Calculated properties

| Crystal | Case | Method | Remark | Result |
|---|---|---|---|---|
| P21/c HfO2 co-doped with 6.25% Sc on the cation sublattice and 3.12% H on the anion sublattice | stress-free, one quasi-random Hf30Sc2O62H2 cell | DFT (LDA) | not checked against measurements | min(a_pc, b_pc, c_pc) 5.054 Å; intermediate-length cell edge in the pseudocubic setting 5.126 Å; max(a_pc, b_pc, c_pc) 5.219 Å |
| bare GaAs(110) facet | reaction H2O → OH* + H* (dissociative adsorption), 1.35 nm² cell | transition-state theory on rev-vdW-DF2//r2SCAN+rVV10 | r2SCAN+rVV10 missed its lab check on barriers | log₁₀ of the first-order rate constant for reaction from the adsorbed state, in s⁻¹, at 300 °C 1.8; log₁₀ of the first-order rate constant for reaction from the adsorbed state, in s⁻¹, at 400 °C 3.5 |
| the reaction H2O* + I* → HI* + OH* on Al-terminated Ni2Al3(10-11) | - | RPBE//rev-vdW-DF2 | not checked against measurements | reaction energy E_rxn, non-interacting separate adsorbates 0.74 eV |
| wurtzite AlN(0001) sandwiched between short-circuited Ru(0001) electrodes | 8 cation planes thick, hcp Ru strained to fit the film, abrupt single-domain model, with 1/3 N added for each outermost cation at its top interface, polarized toward the top interface, planes counted from the interface that the polarization points away from | r2SCAN+rVV10 | not checked against measurements | plane-resolved DOS at E = E_F in cation plane no. 1 0.0060 per eV per cation; plane-resolved DOS at E = E_F in cation plane no. 2 0.00060 per eV per cation; plane-resolved DOS at E = E_F in cation plane no. 3 5.9e-05 per eV per cation; plane-resolved DOS at E = E_F in cation plane no. 4 9.6e-06 per eV per cation; plane-resolved DOS at E = E_F in cation plane no. 5 2.4e-05 per eV per cation; plane-resolved DOS at E = E_F in cation plane no. 6 0.00028 per eV per cation |
| monoclinic ZrO2 | Si–C complex (Si_Zr–C_O), charge -1, spin 1/2, on the O site with 4 Zr at a mean 2.21 Å, about C1 symmetry, nucleus: Si with 3 O at 1.66 to 1.73 Å and 1 C at 1.86 Å, part of the defect, 1.86 Å from the atom with the most spin | DD-PBE0 on HSE06 geometries | this charge is never the stable one; the isotropic part lacks core polarization | ²⁹Si isotropic hyperfine coupling constant 43.7 MHz; ²⁹Si anisotropic HFCC A_aniso (A∥ = A_iso + 2A_aniso) -1.40 MHz |
| oxygen vacancy near the interface between Al2O3 and In-terminated InAs(001) | 1.1 Å into the amorphous Al2O3 from interface 2, the lower cation-terminated (001) face of InAs against Al2O3, at a site bonded to 2 Al + 1 In, Fermi level at the VBM of InAs, against O2 molecules | DFT-HSE06 | one site in one model; not checked against measurements | formation energy (q = 0) 4.54 eV |
| Ir(CH2CHCH2)3* → Ir(CH2CHCH2)2(CH2CCH2)* + H* on Ir(111) precovered with 3.1 CH2CHCH2/nm² | 1.61 nm² cell | RPBE//rev-vdW-DF2 | the reactant is unbound in this method, so this means little | energy barrier for the surface reaction from the adsorbed initial state 0.88 eV |
| cuprite (Cu2O) | vacancy–Mg complex (V_Cu–Mg_Cu), in its lowest form at each charge | DFT-HSE06 | not checked against measurements | defect relaxation volume for q = 0 -18.4 Å³; lower bound over defect orientations of the formation energy change per unit tensile biaxial strain in the (001) plane, defect charge 0 4 meV/%; maximum dE_f/dε over defect orientations for biaxial tensile strain in the (001) plane, charge state 0 110 meV/%; rate of change of the formation energy with uniaxial-stress tensile strain along [110], q = 0, lowest value over orientations 1 meV/%; strain derivative of the defect formation energy for uniaxial stress along [110] (tensile strain positive), charge state 0, maximum over defect orientations 70 meV/% |